Simulation summary

Within LDA, ordered Zr$_{1.75}$Ti$_{0.25}$N (space group No. 44) (remark: doubtful: it includes the strain energy of another functional's geometry) is found to have an energy of mixing from Zr2N and Ti2N in the P42/mnm structure of 26.57 meV/atom.